DFT results

The (S_C + C_i) complex in 4H-silicon carbide (P63mc, no. 186) (4H polytype, charge +1, spin 1/2, on the hexagonal site of C, about C1 symmetry, nucleus: S with 4 Si at 2.14 to 2.20 Å, part of the defect, 2.68 Å from the atom with the most spin) was studied in DD-PBE0 on HSE06 geometries (remark: the isotropic part lacks core polarization), where its A_iso(³³S) equals 23.6 MHz and its dipolar part T of the ³³S hyperfine tensor (A∥ = A_iso + 2T) equals 1.74 MHz.
The (S_O + Ti_Hf) complex in monoclinic hafnia (P21/c, no. 14) (charge -1, spin 1/2, on the O site with 3 Hf at a mean 2.08 Å, about C1 symmetry, nucleus: S with 1 Ti at 2.31 Å and 2 Hf at 2.40 to 2.49 Å, part of the defect, 2.31 Å from the atom with the most spin) was studied in r2SCAN on HSE06 geometries (remark: the isotropic part lacks core polarization), where its A_iso(³³S) equals -7.14 MHz and its dipolar part T of the ³³S hyperfine tensor (A∥ = A_iso + 2T) equals -0.60 MHz.
Within DD-PBE0 on HSE06 geometries, the (Hf_Al + S_N) complex in wurtzite aluminum nitride (charge 0, spin 1, about C3v symmetry, nucleus: S with 3 Al at 2.19 Å and 1 Hf at 2.40 Å, part of the defect, 2.4 Å from the atom with the most spin) (remark: the isotropic part lacks core polarization) is found to have an A_iso(³³S) of -13.7 MHz and a dipolar part T of the ³³S hyperfine tensor (A∥ = A_iso + 2T) of -0.61 MHz.
Within PBEsol on HSE06 geometries, the (Li_Zn + S_O) complex in wurtzite zinc(II) oxide (charge 0, spin 1/2, about Cs symmetry, nucleus: S with 3 Zn at 2.28 to 2.30 Å and 1 Li at 2.43 Å, part of the defect and with the most spin) (remark: this charge is never the stable one; the isotropic part lacks core polarization) is found to have an A_iso(³³S) of 11.8 MHz and a dipolar part T of the ³³S hyperfine tensor (A∥ = A_iso + 2T) of 31.3 MHz.